Simulation summary

We ran B3LYP-D4/C-PCM on the second intermediate in the aqueous cleavage of the In-O bond of In(OH)2(H2O)-OSi(OH)3 (a cluster model of a silicate of In) by HF (3 further explicit waters, etchant at 1 mol/L, a path on which the metal first binds the new group; at this point: with the bond whole and a new group other than water on the metal) and found that its In-O distance (bond to the leaving group) is 2.379 Å, its In-F distance (new bond) is 2.082 Å and its angle between the new bond and the bond to the leaving group is 179 degrees.
When La,Y-codoped polar orthorhombic (Pca2_1) ZrO2 with La on 3.12% and Y on 3.12% of the cation sites and compensating vacancies on 1.56% of the O sites (no applied stress, Zr30LaYO63 quasirandom supercell (one configuration), homogeneous reversal via polar-spacer layer interchange) is calculated with r2SCAN+rVV10, the volume per cation site (at the transition state) is 34.43 Å³ and the theoretical band gap (at the transition state) is 4.00 eV.
When a Si interstitial defect (Si_i) in cubic Dy2O3 (Δμi = 0 for all elements, relative to the elemental phases) is calculated with rev-vdW-DF2 with HSE06 band edges (remark: a lower state may be missing; an unsure finite-size correction; the guest's 4f shell is frozen; not checked against measurements), the formation energy with Fermi level in mid gap is 1.02 eV and the most stable charge with Fermi level in mid gap is 4 e.
We ran rev-vdW-DF2 on CH on Ru(10-15) (cell cross-section 1.35 nm^2) and found that its work function (13.3 per nm²) is 3.93 eV, its mean Bader charge per adsorbate (13.3 per nm²) is -0.46 e, its work function (14.8 per nm²) is 3.75 eV and its mean Bader charge per adsorbate (14.8 per nm²) is -0.44 e.
We ran PBEsol on the A-type step on the (111) surface of ScAl3 (L12 structure, unreconstructed, one layer high, from the vicinal (223) surface with terraces 11.6 Å wide, second lowest-energy edge termination in PBEsol at midway chemical potentials, whose least coordinated atom is Al with 7 neighbours, with 0.33 fewer Sc atoms per period than the crystal and its terraces would have, mean over the Al atoms with 9 neighbours within 3.46 Å) and found that its outward displacement from the bulk site (normal to the vicinal surface) is 0.15 Å and its mean change in its bond lengths from the bulk is 1.0 %.
We ran B2GP-PLYP-D3(BJ)//ωB97X-D3(BJ) on the gas-phase dissociative electron attachment e⁻ + BCl2(StBu) → BCl2⁻ + StBu (remark: not checked against measurements) and found that its thermochemical threshold energy at 0 K is 3.15 eV.
We ran r2SCAN+rVV10 on Hf0.5Zr0.5O2:Fe (Pca2₁, 18.8% cation-site substitution, 4.69% of O sites vacant for charge balance) (unstressed, disorder represented by a single Hf13Zr13Fe6O61 quasirandom cell) (remark: not checked against measurements; an electronic state is unsure) and found that its Hill bulk modulus is 194 GPa and its Hill shear modulus is 88 GPa.
When an Y-on-Sn substitution (YSn) in rutile SnO2 (charge -1, atom: O with 2 Sn at 2.00 to 2.02 Å and 1 Y at 2.21 Å, 2.2 Å from the defect) is calculated with HSE06 ΔSCF on r2SCAN geometries (remark: such values missed their lab check), the core-level O 1s binding-energy shift (relative to the perfect crystal) is -0.93 eV.
We ran PBEsol ΔSCF on r2SCAN+rVV10 geometries on a surface O atom (bonded to Si, and to C of the adsorbate; 2.2 Å below the adsorbate-free surface's top heavy atom) beside reacted benzaldehyde (inserted into a surface Si-O bond) on amorphous SiO2 with 4.1 OH groups/nm² (adsorbed at an areal density of 0.69/nm²) (remark: its lab check passed, but had no case like this; one small patch, and a learned potential made the glass; the surface is metastable, as it has a lower form; other products may be lower) and found that its core-level O 1s binding energy (from the vacuum level of the adsorbate-free surface, calibrated to one measured line) is 538.13 eV and its core-level O 1s binding-energy shift (relative to the substrate's own line) is -0.03 eV.
When the gas-phase reaction AlH3(NEtMe2) + NH3 → AlH2(NH2)(NEtMe2) + H2 is calculated with PBE0-D3(BJ), the magnitude of the transition state's imaginary frequency is 1113 cm-1, the N-H distance in the transition state (breaking bond) is 1.406 Å, the Al-H distance in the transition state (breaking bond) is 1.967 Å, the H-H distance in the transition state (forming bond) is 0.969 Å and the Al-N distance in the transition state (forming bond) is 1.936 Å.
We ran transition-state theory on RPBE with PBEsol's prefactor on a single Ir adatom on Rh(111) under 1.5% of biaxial compression (remark: not checked against measurements; functionals disagree on its spin) and found that its rate per path of hopping in the easiest direction (25 °C) is 9.8e+08 s⁻¹, its rate per path of hopping in the easiest direction (100 °C) is 4.4e+09 s⁻¹, its rate per path of hopping in the easiest direction (250 °C) is 2.5e+10 s⁻¹ and its rate per path of hopping in the easiest direction (400 °C) is 6.4e+10 s⁻¹.
When a Ga atom (bonded to 4 O at 1.79 to 1.91 Å) in a-InGaO (In:Ga = 3:1) (defect-free, melt-quenched sample 2) is calculated with r²SCAN (remark: such values missed their lab check; a learned potential made the glass), the quadrupole coupling C_Q of ⁷¹Ga is 15.5 MHz and the field-gradient asymmetry η is 0.28.
When an orthorhombic (Pca2_1) Hf0.5Zr0.5O2(001) ferroelectric capacitor with Ta-terminated TaN(111) electrodes at zero bias (single-domain ordered-alloy slab with 8 cation planes, rock-salt-structured TaN strained to match it, abrupt contacts, P = 0 for cubic fluorite) is calculated with TASK on r2SCAN+rVV10 geometries (remark: the same calculation in HSE06 missed its lab check; an electrode reconstructed), the electron barrier (interface that the polarization points away from) is 1.33 eV, the electron barrier (interface that the polarization points toward) is 2.08 eV, the hole barrier (interface that the polarization points away from) is 4.03 eV and the hole barrier (interface that the polarization points toward) is 3.28 eV.
We ran rev-vdW-DF2 on a parallel bilayer of PtS2 on H-MoTe2 in AbA CaB stacking (anion positions in capital letters, lowest plane first, strained to remove the lattice mismatch) (remark: not checked against measurements) and found that its valence band maximum relative to the vacuum above is -5.378 eV and its conduction band minimum relative to the vacuum above is -4.818 eV.
We ran PBEsol on r2SCAN geometries on a Ti-on-Al substitution (TiAl) in AlNi (space group Pm-3m) (remark: not checked against measurements) and found that its solution energy (against bulk Ti and bulk Al) is 0.39 eV.
When a rutile cell of 8 TiO2 formula units with 2 Ti replaced with Al and 1 O atom removed (lowest-energy arrangement considered, -2% biaxial epitaxial strain, (110) film, space group Cm, No. 8) is calculated with PBEsol (remark: not checked against measurements), the lowest zone-center optical phonon (23-atom cell, no LO-TO splitting) is 89 cm-1 and the highest zone-center optical phonon (23-atom cell, no LO-TO splitting) is 874 cm-1.
We ran RPBE on the Σ43 (761)[-111] symmetric tilt grain boundary in bcc W (remark: not checked against measurements) and found that its work of separation is 4.51 J/m².
We ran rev-vdW-DF2//r2SCAN+rVV10 on MgCp2 adsorbed on Si0.5Ge0.5(100)-(2×1), with one Cl on each dimer atom (molecular adsorption, coverage 0.82 nm⁻²) (remark: not checked against measurements; one random arrangement of the alloy; at best metastable, as a reacted form is lower in r2SCAN+rVV10) and found that its adsorption energy (negative if bound) is -0.43 eV.
We ran non-spin-polarized r2SCAN+rVV10//rev-vdW-DF2 on the reaction CO* → C* + O* on IrSi(011) (remark: the same calculation in rev-vdW-DF2 missed its lab check; these minima needn't be the lowest) and found that its forward barrier from the local minimum just before the transition state is 2.050 eV and its reverse barrier from the local minimum just after the transition state is 0.316 eV.
We ran r²SCAN on an O atom (bonded to 1 Ga and 2 Zn; 3.15 Å from the defect) at interstitial H (charge -1; as a hydroxyl; nearest metals Ga at 2.4 Å, Zn at 2.5 Å, Zn at 2.5 Å, In at 2.6 Å and Ga at 2.8 Å) in a-In–Ga–Zn–O with cation ratio In:Ga:Zn = 1:2:1 (remark: not checked against measurements; a learned potential made the glass; metals trap two of the electrons, and in HSE06 such forms are almost never as stable as charge +1; without the cell's charged background, about 0.2 eV higher per unit of positive charge; with the core hole its sign may differ) and found that its initial-state O 1s binding-energy shift (relative to its element's mean in the defect-free film) is -0.33 eV and its initial-state O 1s binding-energy shift (relative to the same atom without the defect) is 0.04 eV.
We ran ωB97M-V//ωB97X-D3(BJ) on gaseous SbCl (name: antimony monochloride) and found that its change in the cation's energy on relaxing from the neutral's geometry is -0.08 eV and its change in the anion's energy on relaxing from the neutral's geometry is -0.12 eV.
When Si–Sn bond cleavage in Si(OH)3-SnH3 (a cluster model of SiGeSn) by HF in aqueous solution (3 extra explicit H2O, [etchant] = 1 M, associative pathway) is calculated with ωB97M-V/SMD//B3LYP-D4 (remark: this method missed its lab check), the electronic energy of the product complex relative to the separated reactants is -145.7 kJ/mol.
We ran ωB97M-V/SMD//B3LYP-D4 on the first intermediate in Hf–O bond rupture by aqueous HF2⁻ attack on a Hf(OH)3–OHf(OH)3 cluster representing HfO2 (3 further explicit waters, etchant at 1 mol/L, a path on which the metal first binds the new group; at this point: with the bond whole and a new group other than water on the metal) and found that its Hf-O Wiberg bond order (bond to the leaving group) is 0.89, its intrinsic atomic orbital charge on the central Hf is 1.78 e, its intrinsic atomic orbital charge on the leaving O is -0.86 e and its Hf-F Wiberg bond order (new bond) is 0.61.
We ran ωB97M-V//ωB97X-D3(BJ) on the gas-phase ion-pair formation e⁻ + HfCpBr3 → HfBr3⁺ + Cp⁻ + e⁻ (remark: not checked against measurements) and found that its thermochemical threshold energy at 0 K is 10.42 eV.
We ran ωB97M-V//ωB97X-D3(BJ) on the gas-phase protolysis HfF4 + N2H4 → Hf(NH2NH)F3 + HF (remark: this method missed its lab check on transition metals' reaction enthalpies) and found that its reaction enthalpy at 298 K is 58.2 kJ/mol, its Gibbs energy of reaction at 100 °C and 1 bar is 61.5 kJ/mol, its Gibbs energy of reaction at 200 °C and 1 bar is 62.3 kJ/mol, its Gibbs energy of reaction at 300 °C and 1 bar is 62.8 kJ/mol and its Gibbs energy of reaction at 400 °C and 1 bar is 63.1 kJ/mol.
We ran r2SCAN ΔSCF on r2SCAN+rVV10 geometries on a surface Si atom (bonded to 3 Si, and to F of the adsorbate; 2.8 Å below the adsorbate-free surface's top heavy atom; one of 2 alike) beside reacted ClF3 (split into Cl (on Si) and 3 × F (on Si)) on Si(100)-(2×1), with one OH and one H on each dimer, and every OH on the same side of the row (coverage 0.85 per nm²) (remark: other products may be lower) and found that its core-level Si 2p3/2 binding energy (from the vacuum level of the adsorbate-free surface, calibrated to one measured line) is 104.55 eV, its core-level Si 2p3/2 binding-energy shift (relative to the substrate's own line) is 0.98 eV, its initial-state part of the Si 2p3/2 shift (relative to the substrate's own line) is 0.59 eV and its final-state (screening) part of the Si 2p3/2 shift (relative to the substrate's own line) is 0.39 eV.
When a Zn atom (bonded to 4 O; 2.85 Å from the defect) at interstitial H (charge -1; as H on metal; nearest metals Zn at 1.6 Å, In at 2.0 Å, In at 2.4 Å, Zn at 2.8 Å and Ga at 3.7 Å) in a-In–Ga–Zn–O with cation ratio In:Ga:Zn = 2:1:1 is calculated with LAK on r2SCAN geometries (remark: such values missed their lab check; a learned potential made the glass; usually not the lowest form at this charge; includes a lasting rearrangement of the glass), the quadrupole coupling C_Q of ⁶⁷Zn is 20.6 MHz.
When Sr-doped antipolar orthorhombic Pbca HfO2 with 3.12% Sr on the cation sites and 1.56% charge-compensating O vacancies on the O sites (epitaxial constraint: polar phase (001), biaxial strain 0%, orientation of lowest energy for this phase, 1 SQS, Hf31SrO63) is calculated with r2SCAN+rVV10, the volume per cation site is 33.35 Å³ and the mean in-plane stress (positive if tensile) is 1.4 GPa.
When the reaction Mg(NH3)* + 2 F* → Mg vacancy + MgF2(NH3)(g) at a top Mg atom (originally bonded to 5 F) on (110)-oriented MgF2 surface (1.58 nm^2 surface supercell) is calculated with RPBE//r2SCAN+rVV10 (remark: not checked against measurements), the desorption energy of the etch product is 4.23 eV.
We ran LAK on r2SCAN geometries on an In atom (bonded to 4 O; to 5 O without the defect; 2.31 Å from the defect) at an O vacancy holding one H (charge +1; as H on metal; the missing O was bonded to 3 In; nearest metals In at 1.8 Å, In at 2.2 Å, In at 2.3 Å, In at 3.2 Å and In at 3.6 Å) in a-In–Ga–Zn–O with cation ratio In:Ga:Zn = 10:1:1 (remark: such values missed their lab check, which had only other elements; a learned potential made the glass) and found that its quadrupole coupling C_Q of ¹¹⁵In is -289 MHz.
When the reaction SiCl2(g) + Cl* → SiCl3* (insertion in a surface bond) at a surface Ge atom on Cl-passivated Ge(110) (periodic surface cell, 1.36 nm²) is calculated with r2SCAN+rVV10 (remark: not checked against measurements; includes the strain of a crowded layer), the adsorption energy before reaction (negative if bound) is -0.40 eV and the reaction energy (from the separated reactants to the product) is -1.79 eV.
We ran HSE06 ΔSCF on r2SCAN+rVV10 geometries on a C atom (bonded to 2 H, N and C; one of 8 alike) of gaseous tetrakis(diethylamido)zirconium (Zr(NEt2)4) (isolated, in vacuum) (remark: its lab check passed, but lacked some of these elements) and found that its core-level C 1s binding energy (from the vacuum level, calibrated to one measured line) is 290.73 eV and its core-level C 1s binding-energy shift (relative to C bonded to 4 H in gaseous CH4) is -0.11 eV.